Calculated properties

| formula | symmetry | system | functional | remark | result |
|---|---|---|---|---|---|
| TaN | P-6m2 | Mg on Ta's site, rich limits set by the pure elements or spontaneous vacancies, ignoring other compounds | r2SCAN meta-GGA | not checked against measurements | dissolution energy of Mg from bulk Mg (Ta-rich) 2.48 eV; dissolution energy of Mg from bulk Mg (N-rich) -0.18 eV |
| HfF4(-111) | - | reaction Hf(Me2amd)* + F* + H(Me2amd)(g) → Hf(Me2amd)2* + HF(g) (Me2amd = N,N'-dimethylacetamidinate) at a top Hf atom (originally bonded to 6 F), 1.78 nm² cell | HSE06-D3(BJ)//r²SCAN+rVV10 | not checked against measurements | reaction energy of the ligand's uptake -0.07 eV |
| activated complex in the gas-phase protolytic reaction between InH2(CH3) and H2 that yields InH3 and CH4 | - | on the S = 0 spin surface | ωB97X-D3(BJ) | - | length of the breaking In–C bond 2.39 Å; breaking-bond In-C MBO 0.57; breaking H–H bond length 1.06 Å; Mayer bond order of the breaking H-H bond 0.42; bond-forming In···H distance 1.96 Å; MBO(In···H) for the bond being formed 0.45 |
| single Ag adatom on the adsorbate-free W-terminated WC(0001) face | - | - | transition-state theory on r²SCAN+rVV10 | this method missed its lab check on barriers; only a scale, as the barrier is under 3 kT | hop frequency per pathway in the easiest direction at 400 °C 8.9e+10 s⁻¹ |
| 4H-SiC | P63mc | Pt(Si) center, 4H polytype, charge -2, spin 1, on the hexagonal site of Si, about C3v symmetry, nucleus: C with 4 Si at 1.87 to 1.91 Å, 4.8 Å from the atom with the most spin, mean of 3 alike | HSE06 hybrid DFT | the ground state is unsure | A(¹³C) principal value (smallest in magnitude) 1.85 MHz; ¹³C hyperfine tensor eigenvalue with the second-largest absolute value 1.92 MHz; ¹³C hyperfine tensor eigenvalue with the largest absolute value 3.25 MHz; core-polarization contribution to the ¹³C isotropic hyperfine coupling constant -0.29 MHz |
| β-PbF2(111) surface | - | ligand transfer F* + SiHCl(CH3)2 → Cl* + SiHF(CH3)2, which hands Cl to a top Pb atom (originally bonded to 7 F), 1.35 nm² surface cell | HSE06-D3(BJ)//r²SCAN+rVV10 | not checked against measurements; may include a rearrangement of the surface | final-state energy before desorption, relative to the separated reactants -1.19 eV |
| reaction Ni(CH2CHCH2)(Cp)* → Ni(CH2CCH2)(Cp)* + H* on Si-terminated NiSi2(111) precovered with 5.2 CH2CHCH2 per nm² | - | surface cell area 1.15 nm² | RPBE//rev-vdW-DF2 | the layer has a lower arrangement that the search missed; the surface itself rearranges; counts from the reactant's rearranged layer; the top may be too high, as its layer is in a higher form than the reactant's; the search may have missed a lower arrangement of the layer | transition-state energy referenced to the vapor-phase reactant 3.95 eV |
| rutile TiO2 | P42/mnm | Tc(Ti) center, spin-polarized, total moment 3 μB at charge state -2 and 4 μB at charge state -3 | HSE06 hybrid DFT | depends on the cell's size; such values missed their lab check | effective vibrational energy ħΩ of the charge -2 state along the -2/-3 configuration coordinate 35 meV; lattice relaxation energy in charge state -3, starting from the relaxed structure of charge state -2 0.52 eV; dimensionless Huang–Rhys coupling constant S for the defect relaxing in charge state -3 from its charge -2 geometry 11; effective vibrational energy ħΩ of the charge -3 state along the -2/-3 configuration coordinate 32 meV |
| interstitial O near the a-HfO2/a-InGa3Zn2O8 interface | - | depth 0.0 Å in amorphous HfO2 measured from interface 2, 2 O bonds in the +2 charge state, 2 Hf + 1 In + 1 Zn bonds in the -2 charge state | HSE06 hybrid DFT | one site in one model; a metastable level; includes a wider rearrangement of the stack; the defect moves or rebonds away from this site; not converged with the cell's size; this method missed its lab check; includes rebonding | Franck–Condon (vertical) transition level from charge -1 to -2, above Ev of a-InGa3Zn2O8 3.42 eV; lattice relaxation energy following the vertical -1 → -2 transition 1.90 eV; ΔQ between the relaxed geometries of charge states -1 and -2 32.5 amu^½ Å |
| pristine (010) surface of β-Ga2O3 | - | ordered monolayer of the carboxylic acid C13H26O2 (R-COOH → RCOO* + H*, R = dodecyl, H* on a surface anion), 4.37 × 10¹⁴ molecules/cm², 3 per cell | BEEF-vdW on rev-vdW-DF2 geometries | this kind of calculation missed its lab check; such changes were mostly too negative | ΔWF upon coating (vacuum-level offset, band bending not included) -1.64 eV |
| the reaction Ir(CH2CHCHCH2)(Cp)* + O* → Ir(Cp)* + CH2CHCH(CH2)O* on Ir(100) | - | - | RPBE//rev-vdW-DF2 | this method puts whole depositions too far uphill | reaction energy with each species adsorbed separately -3.31 eV |
| gaseous ZnEt2(thf) | - | name: diethyl(tetrahydrofuran)zinc | G0W0@ωB97X-D3(BJ)//ωB97X-D3(BJ) | not checked against measurements | negative of the energy of occupied level 8 relative to vacuum, counted from the highest, degenerate levels grouped 12.9 eV; negative of the energy of occupied level 9 relative to vacuum, counted from the highest, degenerate levels grouped 13.1 eV; negative of the energy of occupied level 10 relative to vacuum, counted from the highest, degenerate levels grouped 13.9 eV; negative of the energy of occupied level 11 relative to vacuum, counted from the highest, degenerate levels grouped 14.2 eV; negative of the energy of occupied level 12 relative to vacuum, counted from the highest, degenerate levels grouped 14.3 eV; negative of the energy of occupied level 13 relative to vacuum, counted from the highest, degenerate levels grouped 14.6 eV |